Calculated properties

Within r²SCAN on HSE06 geometries, the (Ta(Hf) + N(i)) complex in monoclinic hafnium dioxide (charge -3, spin 1/2, about C1 symmetry, nucleus: Hf with 7 O at 2.04 to 2.24 Å, 3.48 Å from the atom with the most spin) is found to have a net spin on the atom (in its Voronoi cell) of 0.008 electrons.